V_O in low-density a-InGaZnO4 (5.53 g/cm³), 168-atom supercell, sample 2 by r2SCAN + transition-state theory (remark: a learned potential made the glass; not checked against measurements) => log₁₀(D / cm² s⁻¹) in charge state +2 at 100 °C -26.4, log₁₀(D / cm² s⁻¹) in charge state +2 at 200 °C -21.4, log₁₀(D / cm² s⁻¹) in charge state +2 at 300 °C -18.2, log₁₀(D / cm² s⁻¹) in charge state +2 at 400 °C -15.9